According to MACE-MPA-0 (machine-learned potential), InSn (No. 187) has a formation energy of 0.03 eV/atom.